DFT results

Crystal; Space group; System; Functional; Remark; Result
(010)-oriented orthorhombic TaNbSb2 surface; No. 44; 7.4 Å film; GGA-PBE; -; work function 4.47 eV
monoclinic Sc3Al2N5; No. 12; -; HSE03; -; "calculated widest gap near the Fermi level 1.324 eV; calculated gap between filled and empty levels 1.324 eV"
trigonal MnCo2; No. 164; -; DFT-LDA; -; "lattice constant a 2.398 Å; lattice constant c 5.890 Å; density 9.786 g/cm³; mean distance to the nearest neighbour 2.381 Å; shortest distance between two atoms 2.381 Å"
(001)-oriented monoclinic LuTaO4 surface; No. 13; 5.2 Å film; GGA-PBE; -; electron affinity 3.53 eV
(11-20)-oriented rhombohedral AuInSe2 surface; No. 160; 8.6 Å film; GGA-PBEsol; -; ionization energy 5.45 eV
CuAsS; -; (001)-oriented film, about 11 Å thick; HSE; doubtful: this k-mesh is coarse for a metal; work function 5.05 eV
(110)-oriented tetragonal SiTe2 surface; No. 122; 6.7 Å film; GGA-PBEsol; -; electron affinity 4.15 eV
(100)-oriented monoclinic Mg3Zn2O5 surface; No. 12; 13.0 Å film; GGA-PBEsol; -; "mean distance to the nearest neighbour 2.016 Å; distance between the film's outermost nuclei 12.07 Å; shortest distance between two atoms 1.865 Å"
rock-salt PbTe; No. 225; Al_Pb center, 1 in 16; GGA-PBEsol; doubtful: the moment doesn't fit the electron count, so bands are partly filled on this k-mesh; "net spin moment of the cell 0.623 μB; largest spin moment on one atom 0.076 μB"
(10-10)-oriented rhombohedral NiMn surface; No. 166; 4.9 Å film; GGA-PBE; doubtful; density of states within about 0.2 eV of the Fermi level 1.876 states/eV per atom
cubic Li2AgGe; No. 225; -; rev-vdW-DF2; -; "density of states within about 0.2 eV of the Fermi level 0.296 states/eV per atom; mean Fermi velocity 9.970 10⁵ m/s"
(001)-oriented pyrite-type NiS2 surface; No. 205; 5.5 Å film; GGA-PBEsol; -; "mean distance to the nearest neighbour 2.161 Å; distance between the film's outermost nuclei 4.052 Å; shortest distance between two atoms 2.116 Å"
(10-10)-oriented hexagonal diamond Sn surface; -; 4.0 Å film, hydrogen-capped; PBE+D3; -; ionization energy 4.82 eV
hexagonal Hf2Zr3Pb; No. 187; neutral Zr_i center, 24-atom cell; GGA-PBEsol; -; largest shift of a host atom 1.751 Å
(100)-oriented tetragonal LaCu2Si2 surface; No. 139; 4.1 Å film; GGA-PBEsol; -; "mean distance to the nearest neighbour 2.473 Å; distance between the film's outermost nuclei 2.116 Å; shortest distance between two atoms 2.343 Å"
B3N2P; Imm2; (100) surface, 8.3 Å film; DFT-LDA; -; electron affinity 4.64 eV